Computed values

Formula & Symmetry & Case & Functional & ΔEf [eV] \\
\hline
intermetallic TaMnGa₂ & P4/mmm, tetragonal & neutral V_Ga, 32-site supercell, all Δμ = 0 relative to the elemental phases & r²SCAN & 1.91 \\